We ran DFT (r2SCAN) on Ca1 Cu1 P1 [No. 194] and found that its magnetic moment is 0.00 μB/atom.